crystal & system & functional & remark & IR band intensity per simulation cell (electric field along the surface normal) [km/mol] \\
\hline
α-cristobalite SiO2(101) with 4.9 single silanols per nm² & band of the O-H stretch of weakly hydrogen-bonded OH bonded to Si (the lower in wavenumber of 2 such; 3 modes per cell) at the reacting site before the step O-H* + Si(nPr)(OMe)3 → O-Si(nPr)(OMe)2* + MeOH, 1.6 nm² cell & rev-vdW-DF2 & not checked against measurements & 51 \\